Calculated properties

* rhombohedral Li$_{4}$CaSb$_{2}$ [R$\bar{3}$m]: DFT-HSE06 computed smallest direct gap 2.179 eV
* MoZnAl2 [I4/mmm]: BEEF-vdW energy of formation -0.26 eV/atom